First-principles data

1. CdPrCsTe₃ (space group Cmcm): r²SCAN density ρ 5.28 g/cm³, E_compound − E_competing phases -17 meV atom⁻¹; vs expt.: density 5.515 g/cm³ (orthorhombic, calculated from X-ray cell)
2. Ba4CeMn3O12 (space group R-3m): GGA-PBE net magnetic moment μ 0.0 μB per atom
3. In₇Rh₉Ba₂ (space group P6/mmm): r²SCAN formation enthalpy -0.4 eV atom⁻¹
4. VCoCl₄ (space group Cmcm): r2SCAN+rVV10 maximum local magnetic moment 2.40 μB, μ_0M_s 0.00 T, energy by which FM order is favored over the best competing order -95 meV per magnetic atom
5. AuRa₂Sb (space group Fm3̄m): HSE computed lowest direct bandgap 1.37 eV
6. PtMg₂ (space group P6̄2m): r²SCAN average volume per atom 18 Å3/atom
7. Mn₃Co₂S₄Br₂ (space group P4̄m2): r2SCAN+rVV10 density ρ 3.91 g/cm³, E_compound − E_competing phases 44 meV atom⁻¹, cohesive energy (E_coh) 4.11 eV atom⁻¹
8. BeFeO4 (space group I-4): GGA-PBE density ρ 2.57 g/cm³, E_compound − E_competing phases 145 meV atom⁻¹, cohesive energy (E_coh) 4.89 eV atom⁻¹
9. MnLi₃P₂ (space group I4̄2d): r²SCAN average volume per atom 16 Å3/atom
10. Si₂H₆Te (space group Pnn2): r2SCAN+D4 net magnetic moment μ 0.0 μB per atom
11. AlBa₃O (space group Pm3̄m): r2SCAN+rVV10 maximum local magnetic moment 0.31 μB, μ_0M_s 0.05 T, unsigned degree of spin polarisation at E_F 39 %, energy by which FM order is favored over the best competing order 6 meV per magnetic atom
12. Fe₂MgF₇ (space group P1): r2SCAN+U formation enthalpy -2.9 eV atom⁻¹
13. Pb₃GeO₅ (space group P1): an optimally tuned hybrid (PBE-based) SR exact-exchange weight from optimal tuning 22.7 %, spread of the Wannier function used for tuning 1.06 Å²
14. LuHO (space group P4/nmm): r2SCAN+rVV10 average volume per atom 12 Å3/atom
15. Be₅K₂H₁₂ (space group P1): r²SCAN formation enthalpy -0.2 eV atom⁻¹
16. Cr₂MnTl₂O₆ (space group Pnma): r2SCAN+rVV10 bulk modulus B 109 GPa
17. Be₃V₂Ge (space group P6₃/mmc): r²SCAN density ρ 5.32 g/cm³, E_compound − E_competing phases -79 meV atom⁻¹, cohesive energy (E_coh) 4.44 eV atom⁻¹, total DOS at the Fermi energy 0.25 per eV per atom
18. NaGe₂N₃ (space group Imm2): r²SCAN density ρ 4.77 g/cm³, E_compound − E_competing phases 75 meV atom⁻¹, cohesive energy (E_coh) 4.13 eV atom⁻¹
19. Eu₂SiSe₄ (space group P2₁): r2SCAN+rVV10 maximum local magnetic moment 6.89 μB, μ_0M_s 0.88 T, energy by which FM order is favored over the best competing order 1 meV per magnetic atom
20. Y2Hg (space group I4/mcm): a learned potential, on a structure that the potential relaxed and DFT didn't volume of the MLFF-optimized structure without DFT optimization 28.21 Å3/atom, energy of formation ΔE_f from a machine-learned interatomic potential at the geometry optimized with that potential rather than DFT -0.400 eV atom⁻¹, MLIP energy above competing phases (MLIP-relaxed structure, no DFT relaxation) 114 meV atom⁻¹
21. TlIn3Te6 (space group Cm): the RPA on the volume (on PBEsol's orbitals) V_0 (RPA) 40.79 Å3/atom
22. InAu₃ (space group I4/mmm): r²SCAN net magnetic moment μ 0.0 μB per atom
23. CrCsF₃ (space group Cc): r2SCAN+rVV10 maximum altermagnetic spin splitting 0.14 eV, average altermagnetic spin splitting 0.028 eV, stabilization energy of the best altermagnetic state over the best non-altermagnetic state 5.1 meV per magnetic atom
24. PdNiHf₄ (space group P4/nbm): GGA-PBE formation enthalpy -0.4 eV atom⁻¹